Simulation summary

the reaction SiBr2I2* → SiBrI2* + Br* on Si-terminated HfSi(210) (axes b < c < a) was studied in r2SCAN+rVV10//rev-vdW-DF2 (remark: not checked against measurements; an adsorbate has partly split), where its reaction energy at infinite separation of the adsorbed species equals -0.61 eV.

Within HSE06, the (F_N + Cd_Ga) complex in GaN (gallium nitride) (charge 0, spin 1/2, about C1 symmetry, nucleus: N with 3 Ga at 1.89 to 1.91 Å and 1 Cd at 2.16 Å, 3.82 Å from the atom with the most spin) (remark: this charge is never the stable one) is found to have a ¹⁴N principal hyperfine coupling constant (smallest in magnitude) of 10.8 MHz, a ¹⁴N HFC principal value Aii (second largest in magnitude) of 10.9 MHz, an A(¹⁴N) principal value (largest in magnitude) of 16.1 MHz and a core-polarization contribution to the ¹⁴N isotropic hyperfine coupling constant of -1.53 MHz.

Pd_Ga in GaAs (gallium arsenide) (charge -1, spin 1, about C3v symmetry, nucleus: Pd with 4 As at 2.44 to 2.46 Å, part of the defect and with the most spin) was studied in r2SCAN on HSE06 geometries (remark: transition-metal guests' couplings missed their lab check; the ground state is unsure; sensitive to the k-mesh; the orbital term is left out, and may be large), where its ¹⁰⁵Pd isotropic hyperfine parameter a equals 32.8 MHz and its b(¹⁰⁵Pd) [A∥ = a + 2b] equals 9.49 MHz.

Within r2SCAN+rVV10//rev-vdW-DF2, CH3N(CH2)CH3 adsorbed on the Al/Cu-terminated (001) surface of η2-CuAl, indexed with b < c < a (remark: the same calculation in rev-vdW-DF2 missed its lab check) is found to have a ΔEf (vs. CH4(g), NH3(g), H2(g)) of 1.82 eV.

The (V_O + Al_Zr) complex in monoclinic zirconia [P2_1/c] (charge +2, spin 1/2, on the O site with 3 Zr at a mean 2.09 Å, about C1 symmetry, nucleus: Zr with 7 O at 2.04 to 2.30 Å, 4.35 Å from the atom with the most spin) was studied in r2SCAN on HSE06 geometries (remark: the isotropic part lacks core polarization; in a test radical the isotropic part was over 25% off the all-electron value), where its axial hyperfine parameter b of ⁹¹Zr (defined by A∥ = a + 2b) equals -2.13 MHz.

thermal ALD of cobalt on a Co(0001) surface from Co(tmeda)Cl2 (tmeda = N,N,N',N'-tetramethylethylenediamine) followed by B2H6 (doses: 10 Pa for 2 s then 100 Pa for 10 s, with 5 s purges, tmeda: tetramethylethylenediamine) was studied in a mean-field microkinetic model on RPBE//rev-vdW-DF2 (worse than guessing on published processes) (remark: this model missed its lab check; the model has no sink for the precursor's carbon, so any that stays limits growth; saturation is unsure, as dense layers rebuild the surface; no growth of Co, with solid B favoured; that may be false, as this functional puts deposition too far uphill), where its net growth per cycle (GPC) of Co at 100 °C equals 0.00 atoms/nm² and its net growth per cycle (GPC) of Co at 200 °C equals 0.0053 atoms/nm².

Within ωB97M-V//r2SCAN+rVV10, the reaction Ag* + CO(g) → Ag(CO)* at a top Ag atom (originally bonded to 4 Cl) on AgCl(100) (surface unit cell of 1.81 nm²) (remark: not checked against measurements; the whole slab distorted, so it may not be the real surface) is found to have a reaction energy for uptake of the ligand of -0.30 eV.

Within r2SCAN+rVV10, Ti/Al(111) (single adatom, 3% biaxial tensile strain) is found to have a shortest adatom–Al bond length at the saddle point of the hop with the lowest activation energy of 2.61 Å, a Δz from the clean surface's topmost atom, at the saddle point of the hop with the lowest activation energy of 2.01 Å, a Bader charge at the saddle point of the lowest-barrier hop of 0.39 e and an abs(ms) of the adatom from Hirshfeld partitioning, saddle point of the lowest-barrier hop of 2.05 μB.